Calculated properties

At the revTPSS level, the (11-20) facet of BaF₄Sr (space group R-3m) (8.6 Å film) shows a computed band gap of 5.73 eV.